First-principles data

compound	theory	remark	result
elementary step BC* → C* + B* over Mo(110)	harmonic transition-state theory on RPBE//rev-vdW-DF2	-	log10 of the forward rate constant in s⁻¹ (200 °C) 0.6; log10 of the forward rate constant in s⁻¹ (300 °C) 2.9; log10 of the forward rate constant in s⁻¹ (400 °C) 4.4; log10 of the backward rate constant in s⁻¹ (300 °C, per site at unit coverages) 6.9
the reaction SiF2* → SiF* + F* on Ru(0001)	harmonic transition-state theory on optB88-vdW//rev-vdW-DF2	the same calculation in rev-vdW-DF2 missed its lab check on barriers	log10 of the forward rate constant in s⁻¹ (200 °C) 2.2; log10 of the forward rate constant in s⁻¹ (300 °C) 4.1; log10 of the forward rate constant in s⁻¹ (400 °C) 5.4; log10 of the backward rate constant in s⁻¹ (300 °C, per site at unit coverages) 9.3; log10 of the reaction probability per collision from the gas (300 °C) 0.0